First-principles data

| crystal | case | method | remark | imaginary vibrational frequency with the remaining glass atoms frozen [1/cm] | distance between the attacked and leaving Si atoms [Å] | Si–Cl_mol distance at the attacked Si [Å] | distance between the attacking molecule's chlorine and the transferring hydrogen [Å] | internuclear distance r from the migrating H to the leaving-group Si [Å] |
|---|---|---|---|---|---|---|---|---|
| amorphous SiO_x network with stoichiometry x = 1.5 (represented by Si₄₄O₆₆) | reaction Si-Si + HCl → Si-Cl + H-Si of one molecule with one Si-Si bond, at one 2.38 Å bond picked for a low transition state, with the attacked Si bonded to 3 O and 1 Si, and the leaving Si to 2 O and 2 Si at angles of 108°, 108° and 115° to the bond, at the transition state | r2SCAN+rVV10 | the glass is a bond-switching model; other bonds change too; the highest of 2 saddles | 613 | 2.71 | 3.31 | 1.83 | 1.77 |